Computed values

r2SCAN meta-GGA run on Au₃K₂S₂I [No. 166] finished: calculated smallest direct gap = 2.15 eV, calculated band gap including spin-orbit coupling = 1.90 eV
HSE06 hybrid DFT run on titanyl nitrate [No. 36] finished: calculated smallest direct gap = 3.82 eV
HSE06 hybrid DFT run on Mg2HgS3 [Fdd2] finished: calculated smallest direct gap = 2.75 eV
r2SCAN+U run on GeV3O9 [Cc] finished: calculated smallest direct gap = 0.90 eV, calculated band gap including spin-orbit coupling = 0.78 eV